Q: What does PBEsol give for InGa2AlSb4 (space group C2/m, monoclinic)?
A: The density of states within about 0.2 eV of the Fermi level is 0.511 states/eV per atom, the shear modulus (Hill average) is 16.91 GPa, the Young's modulus (Hill average) is 46.39 GPa, the Poisson's ratio (Hill average) is 0.371, the longitudinal speed of sound in a polycrystal is 3.553 km/s and the transverse speed of sound in a polycrystal is 1.606 km/s.